[LAK on r2SCAN geometries] amorphous In-Ga-Zn oxide (In:Ga:Zn = 2:1:2), O atom (bonded to 2 Ga and 2 Zn; 3.08 Å from the defect) at an O vacancy (charge +2; the missing O was bonded to 2 In and 1 Zn; nearest metals In at 2.2 Å, In at 2.3 Å, Zn at 2.5 Å, Zn at 2.9 Å and Ga at 3.5 Å) (remark: such values missed their lab check; a learned potential made the glass): C_Q (e²qQ/h) of ¹⁷O = -3.04 MHz
[LAK + Landauer transport] Cl at the (20-21)[1-210] symmetric tilt grain boundary in hcp Ru, substituting for Ru, 1.39 solute atoms per nm² (remark: the same calculation in r2SCAN missed its lab check on pure metals' clean boundaries; may not be converged): segregation-induced change in GB specific resistance = 0.080 fΩ m², resistance-area product = 0.546 fΩ m², mean electron reflection probability = 45.2 %, Landauer conductance per unit cross-sectional area = 0.8267 ×10¹⁵ S/m²
[HSE06 on r2SCAN geometries] amorphous oxide of Ga and Zn in the atomic ratio 2:1, O atom (bonded to 2 Ga and 1 Zn; 3.67 Å from the defect) at an O vacancy with two H 3.4 and 5.8 Å away (charge +2; as one H on metal and a hydroxyl; the missing O was bonded to 2 Ga and 1 Zn; the metals nearest to the vacant site are Ga at 1.7 Å, Ga at 2.0 Å, Zn at 2.2 Å, Ga at 3.3 Å and Zn at 3.4 Å) (remark: such values missed their lab check; a learned potential made the glass; includes a lasting rearrangement of the glass): C_Q (e²qQ/h) of ¹⁷O = 5.72 MHz
[r2SCAN ΔSCF] orthorhombic Hf0.5Zr0.5O2 between TiN(111) electrodes with 5.6 more O per nm², Zr atom (bonded to 6 O at 2.05 to 2.26 Å and 1 F at 2.25 Å; bonded to the added F; 3.0 Å into the orthorhombic Hf0.5Zr0.5O2 from the electrode's outer plane that the polarization points away from) at interstitial F (2.1 Å into the orthorhombic Hf0.5Zr0.5O2 from the electrode's outer plane that the polarization points away from) in a stack (remark: atoms' shifts narrowly missed their lab check; one small model of the interface; the oxide has a head-to-head domain wall; a final state screened by an electron from the metal, up to 1 eV under the poorly screened one; the oxide's binding energies are probably too high): Zr 3d binding energy relative to gas-phase ZrF₄ (solid referenced to the Fermi level, gas to the vacuum level) = -9.10 eV
[PBE0-D3(BJ)//ωB97X-D3(BJ)] MoCl₅···PH₃ precursor complex on the gas-phase protolysis pathway to Mo(PH₂)Cl₄ + HCl, spin doublet (remark: not checked against measurements): ΔH_298 with respect to the isolated reactants = -70.1 kJ/mol
[LC-ωPBE-D3(BJ)/SMD//B3LYP-D4] the aqueous cleavage of the Ge-Ge bond of GeH2(GeH3)-GeH3 (a cluster model of germanium) by OH⁻, no further explicit waters, etchant at 1 mol/L, associative path (remark: this method missed its lab check; with so few waters the separated reactants lie too high, so the etchant seems too reactive): Gibbs free energy of association of the separated reactants into the reactant complex at 25 °C = 19.8 kJ/mol, relative Gibbs energy of TS1 (Ge-O formation, 25 °C, separated reactants taken as zero) = 54.4 kJ/mol, Gibbs energy change from the separated reactants to the first intermediate (adduct) at 25 °C = 50.7 kJ/mol, ΔG(separated reactants → TS2) for Ge–Ge bond cleavage at 25 °C = 87.6 kJ/mol, Gibbs free energy change at 25 °C from the separated reactants to the second intermediate, with the bond broken and a new group bonded to the central atom = 43.5 kJ/mol, TS3 free energy referenced to the free reactants (H transfer, 25 °C) = 79.3 kJ/mol
[LAK on r2SCAN geometries] amorphous oxide of In and Ga in the atomic ratio 1:5, Ga atom (bonded to 4 O; 3.57 Å from the defect) at an O vacancy (charge 0; the missing O was bonded to 2 In and 2 Ga; nearest metals Ga at 1.0 Å, Ga at 2.2 Å, In at 2.2 Å, In at 2.8 Å and Ga at 3.2 Å) (remark: such values missed their lab check; a learned potential made the glass): ⁷¹Ga QCC (C_Q) = 20.8 MHz
[r2SCAN on HSE06 geometries] 4H-SiC (space group No. 186), Ga-Ga pair (GaSi–GaSi), 4H polytype, charge -1, spin 1/2, on the hexagonal site of Si and the hexagonal site of Si, about Cs symmetry, nucleus: C with 4 Si at 1.87 to 1.89 Å, 2.99 Å from the atom with the most spin, mean of 2 alike (remark: in a test radical the isotropic part was over 25% off the all-electron value): A_iso(¹³C) = 4.56 MHz, dipolar ¹³C hyperfine coupling constant T (A∥ = a_iso + 2T) = 3.14 MHz